r2SCAN with the gap of VASP's G0W0 from r2SCAN, with independent particles gives spinel ZnCr2O4 (gap: G0W0, wavelength: 193, period: 100, width: 30, height: 150) a film refractive index at 193 nm of 2.84 and a k_film(193 nm) of 0.56.
r2SCAN predicts that Dy3CrO6 (R-3) has a mean atomic volume of 13.4 Å^3/atom.
r2SCAN predicts that ScGe (Cmcm) has a 300 K resistivity of 8-nm-wide square nanowires from r2SCAN, corrected for spin-orbit interaction where applicable of 16.9 μΩ-cm, a τ_Drude (300 K, r2SCAN, SOC-corrected where applicable) of 14.2 fs, a ρ_ph(77 K) from Ziman's formula (r2SCAN, with any SOC correction) of 2.67 μΩ-cm, a plasma frequency ω_p (r²SCAN, with any spin-orbit correction) of 3.98 eV, a temperature coefficient of the phonon-limited resistivity at 300 K (r2SCAN, with any spin-orbit correction) of 0.377 % per K and a r2SCAN electrical resistivity anisotropy ratio (max/min, including any SOC correction) of 5.73.
r2SCAN+rVV10 with independent particles and HSE06's gap, at long wavelengths predicts that BeAl2SiN4 (I-42m) has an IPA birefringence Δn(0) in the static limit of 0.002 and a long-wavelength refractive index (IPA) of 2.02.
HSE06, on the structure from r2SCAN, of the electrons alone, at long wavelengths predicts that Zn3Mn9O16 (P-4m2) has a birefringence of 0.257 and a refractive index n of 2.138.
r2SCAN predicts that Mg2Pd3In (R-3m) has a theoretical electronic band gap of 0.00 eV.
r2SCAN gives Ba5V5O14 (P-3m1) a mean atomic volume of 14.5 Å^3/atom.
PBE0 predicts that pseudobrookite-type Al2TiO5 has a magnetization M of 0.00 Bohr magnetons per atom.
r2SCAN predicts that Mg2GaSbN4 (Pmn21) has a mean atomic volume of 12.8 Å^3/atom.
r2SCAN+rVV10, from the optical spectrum gives MgBi2 (C2/m) a Drude plasma frequency of 5.85 eV.
r2SCAN gives Zr3Al4C6 (R-3m) a magnetization M of 0.00 Bohr magnetons per atom.
DD-r2SCANH predicts that cristobalite-type BPO4 has an E_g^dir − E_g (DD-r2SCANH) of 0.26 eV.
r2SCAN predicts that Cu3TaSe2S2 (Cmm2) has a mean atomic volume of 21.7 Å^3/atom.
r2SCAN gives CoHf2N2 (I4/mmm) a magnetization M of 0.16 Bohr magnetons per atom.
r2SCAN, from the Fermi surface gives Y4IrCd (F-43m) a ⟨ħω_p⟩ of 1.66 eV.
r2SCAN+rVV10 gives the (116) surface of chalcopyrite MgSiP2 a surface energy of 1.17 J m⁻².